Computed values

monoclinic VHfCa2N4 (space group #10) | MACE-MPA-0 (machine-learned potential) | polycrystalline shear modulus in the Voigt-Reuss-Hill approximation: 121.2 GPa | Young's modulus E in the Hill approximation: 294.3 GPa | Voigt-Reuss-Hill Poisson ratio ν_VRH: 0.214 | polycrystalline P-wave velocity: 7.277 km s⁻¹ | S-wave velocity of the polycrystalline material: 4.388 km s⁻¹ | Debye temperature from elastic constants: 629.9 K
TaNb2VN4 (space group Pmm2) | PET-OMAD-S (machine-learned potential) | polycrystalline shear modulus in the Voigt-Reuss-Hill approximation: 203.9 GPa | Young's modulus E in the Hill approximation: 500.0 GPa | Voigt-Reuss-Hill Poisson ratio ν_VRH: 0.226 | polycrystalline P-wave velocity: 7.704 km s⁻¹ | S-wave velocity of the polycrystalline material: 4.584 km s⁻¹ | Debye temperature from elastic constants: 698.3 K
tetragonal PtIrW2 (space group #139) | MACE-MPA-0 (machine-learned potential) | polycrystalline shear modulus in the Voigt-Reuss-Hill approximation: 189.1 GPa | Young's modulus E in the Hill approximation: 479.4 GPa | elastic tensor component C11: 528.2 GPa | elastic tensor component C12: 297.0 GPa | elastic tensor component C13: 202.8 GPa | elastic tensor component C33: 631.6 GPa
rhombohedral IrLuF6 (space group #148) | BLYP | polycrystalline shear modulus in the Voigt-Reuss-Hill approximation: 21.24 GPa | Young's modulus E in the Hill approximation: 50.26 GPa | elastic tensor component C11: 47.54 GPa | elastic tensor component C12: 0.74 GPa | elastic tensor component C13: 25.87 GPa